Au substituting for Pd in PdSe in P-3m1 (1 in 18) was studied in r²SCAN+rVV10, where its density of states within about 0.4 eV of the Fermi energy equals 0.519 states/eV per atom. Sb substituting for S (site 1 of 4) in Nb2WMoS8 in P-6m2 (1 in 24) was studied in rev-vdW-DF2, where its density of states within about 0.4 eV of the Fermi energy equals 0.381 states/eV per atom. Within DFT (LDA), Zr_La in Y₃LaSe₄ in Pm-3m (substitution level 1/4) is found to have a density of states within about 0.4 eV of the Fermi energy of 0.520 states/eV per atom. Within DFT-PBE, Si substituting for Ge (next to 4 Ge) in SnGe in P3m1 (1 in 12) is found to have a density of states within about 0.4 eV of the Fermi energy of 0.148 states/eV per atom.